DFT results

Compound  Space group  Functional  Result
Ba2Cm(BO3)2Cl  P21/m, no. 11  HSE06  theoretical smallest direct band-gap energy E_g,dir 5.13 eV; theoretical fundamental gap including spin–orbit effects 4.69 eV
MnFe2  Cmcm  r2SCAN  volume 12.8 Å3/atom
CaLa2Pt  Cmcm  r2SCAN  CIE 1976 lightness 82; a* -4; b* 11; C*_ab 12
TlHgBr2F  P21/m, no. 11  r²SCAN+rVV10  convex hull distance ΔE_hull 7 meV atom⁻¹; cohesion energy 2.47 eV atom⁻¹; mass density 6.89 g/cm³; formation energy per atom including spin-orbit coupling -1.034 eV atom⁻¹